Simulation summary

formula, system, method, result
gaseous RuCl2(CO)3⁺, "doublet, cation of: tricarbonyldichlororuthenium", ωB97X-D3(BJ), Hirshfeld spin population on each carbonyl ligand 0.00
gaseous MoCp(CO)2(NO)⁺, "doublet, cation of: dicarbonyl(cyclopentadienyl)(nitrosyl)molybdenum", ωB97X-D3(BJ), Hirshfeld spin population on each carbonyl ligand 0.14; Hirshfeld spin population on the nitrosyl ligand -0.21
gaseous W(C6H6)(CO)3⁻, "doublet, anion of: (benzene)tricarbonyltungsten", ωB97X-D3(BJ), Hirshfeld spin population on each carbonyl ligand 0.03
gaseous FeBr(CO)4, name: bromotetracarbonyliron, ωB97X-D3(BJ), Hirshfeld spin population on each carbonyl ligand 0.01
gaseous Mo(EtCp)(CO)2(NO)⁻, "doublet, anion of: dicarbonyl(ethylcyclopentadienyl)(nitrosyl)molybdenum", ωB97X-D3(BJ), Hirshfeld spin population on each carbonyl ligand 0.04; Hirshfeld spin population on the nitrosyl ligand 0.93
gaseous RuBr2(CO)4⁺, "doublet, cation of: dibromotetracarbonylruthenium", ωB97X-D3(BJ), Hirshfeld spin population on each carbonyl ligand 0.00